Calculated properties

Crystal, System, Theory, Remark, Result
Cl-terminated Si₀.₅Ge₀.₅(100)-(2×1) surface with one Cl per dimer atom, "etch step (*Ge)(*Si)SiCl2 + HCl(g) → (*Ge)SiCl3 + *SiH (HCl breaking the Si-Si back bond; once the site has reacted with 1 Cl2), lateral cell area of 1.22 nm²", rev-vdW-DF2//r2SCAN+rVV10, r2SCAN+rVV10 missed its lab check on barriers; includes the strain of a crowded layer; one random arrangement of the alloy, activation barrier (from the adsorbed state) 1.61 eV; transition-state energy (relative to the separated reactants) 1.45 eV; reverse barrier 2.34 eV; overall barrier (largest rise from any state to a later one) 1.61 eV
otherwise H-covered Si(001)-2×1, "reaction AsH3(g) → AsH2* + H* (dissociative adsorption) at the two atoms of one dimer (bare Si and bare Si), 2.36 nm² cell", HSE06-D3(BJ)//r2SCAN+rVV10 with a ωB97M-V cluster correction, r2SCAN+rVV10 missed its lab check on barriers, activation barrier (from the adsorbed state) 0.73 eV; transition-state energy (relative to the separated reactants) -0.16 eV; reverse barrier 2.54 eV
a-Si₃N₄ with an areal density of 4.3 per nm² for NH₂ and 4.3 per nm² for NH, "reaction N-H* + SnCl4 → N-SnCl3* + HCl, lateral cell area: 1.16 nm²", r2SCAN+rVV10, this method missed its lab check on barriers; its edge-sharing tetrahedra may be unusually reactive; one patch of a glass that a learned potential made; the saddle may be that of another motion; the slab has a lower form, activation barrier (from the adsorbed state) 0.75 eV; transition-state energy (relative to the separated reactants) -0.86 eV; largest barrier from a minimum on the path itself 0.92 eV
a-SiO₂ with 4.1 OH/nm², "etch step (*O)3Si(OH) + HF(g) → (*O)3SiF + H2O(g) (HF replacing OH), site with one Si atom initially bonded to four O atoms (1.59, 1.61, 1.64, 1.65 Å), 1.45 nm² surface cell", HSE06-D3(BJ)//r2SCAN+rVV10, "r2SCAN+rVV10 missed its lab check on barriers; a lower path may exist; one patch of a glass that a learned potential made; one site of one small amorphous model; the surface is metastable, as it has a lower form", activation barrier (from the adsorbed state) 1.55 eV; transition-state energy (relative to the separated reactants) 0.86 eV; reverse barrier (from the adsorbed products) 1.58 eV
4H-SiC(000-1) covered with H, "reaction SiH2(g) + H* → SiH3* (insertion in a surface bond) at a surface C atom, 0.98 nm² slab cell", RPBE//r2SCAN+rVV10, not checked against measurements, activation barrier (from the adsorbed state) 0.62 eV; reverse barrier 2.79 eV
otherwise clean GaAs(001)-β2(2×4), "reaction Cl* + H* → HCl(g) (recombinative desorption) at a threefold atom at the trench's edge and the dimer atom that it bears (Ga-Cl and As-H), 2.55 nm² cell", ωB97M-V//r2SCAN+rVV10, r2SCAN+rVV10 missed its lab check on barriers, "activation barrier 1.56 eV; reverse barrier (from the adsorbed products) 0.42 eV; overall barrier (largest rise from any state to a later one, desorption included) 1.56 eV"
monolayer h-BN, "reaction HfCl4 → HfCl3* + Cl* (dissociative adsorption), 1.35 nm² cell", r2SCAN+rVV10, this method missed its lab check on barriers; the saddle may be that of another motion, activation barrier (from the adsorbed state) 2.71 eV; transition-state energy (relative to the separated reactants) 2.30 eV; reverse barrier 0.17 eV; overall barrier (largest rise from any state to a later one) 2.71 eV
"hydroxylated α-Al2O3(0001), with 15.3 bridging OH per nm²", "reaction O-H* + TiCl4 → O-TiCl3* + HCl (first ligand exchange), 1.37 nm² cell", ωB97M-V//r2SCAN+rVV10, r2SCAN+rVV10 missed its lab check on barriers, "activation barrier (from an intermediate) 0.70 eV; transition-state energy (relative to the separated reactants) -0.76 eV; reverse barrier (from an intermediate) 0.76 eV; overall barrier (largest rise from any state to a later one, desorption included) 1.08 eV"
clean TiN (100) facet, "reaction [C6H5N]H* + Ru(EtCp)(dmpd) → [C6H5N]Ru(EtCp)* + Hdmpd (Ru(EtCp)(dmpd) = (2,4-dimethylpentadienyl)(ethylcyclopentadienyl)ruthenium) at a full inhibitor layer of aniline (bound by aniline → C6H6N* + ½ H2; 4.5 per nm²), lateral cell area: 1.78 nm²", r2SCAN+rVV10, "not checked against measurements; from a constrained structure, not a true saddle; its electronic state is in doubt", activation barrier (from the adsorbed state) 7.18 eV
clean Mo(110), "reaction [C4H4N]* + MoO2Cl2 → Cl* + [C4H4N]MoO2Cl* at a full inhibitor layer of pyrrole (bound by pyrrole → C4H4N* + ½ H2; 4.6 per nm²), lateral cell area: 1.54 nm²", r2SCAN+rVV10, "not checked against measurements; from a constrained structure, not a true saddle; the adsorbed precursor is ionized, so this holds only at about one per cell", activation barrier (from the adsorbed state) 0.80 eV
clean Ru(0001), "reaction IiPr → C9H15N2* + H* (by C-H scission; IiPr = 1,3-diisopropylimidazol-2-ylidene), lateral cell area: 1.01 nm²", RPBE//r2SCAN+rVV10, r2SCAN+rVV10 missed its lab check on barriers; crowded by its periodic images, activation barrier (from the adsorbed state) 0.80 eV; transition-state energy (relative to the separated reactants) 0.73 eV
"diamond(111), with one H on each top C atom", "etch step (*C)3CH + H2O(g) → (*C)3C(OH) + H2(g) (H2O replacing H), 0.88 nm² cell", r2SCAN+rVV10, this method missed its lab check on barriers, "activation barrier (from the adsorbed state) 4.09 eV; transition-state energy (relative to the separated reactants) 3.97 eV; reverse barrier (from the adsorbed products) 3.19 eV; overall barrier (largest rise from any state to a later one, desorption included) 4.09 eV"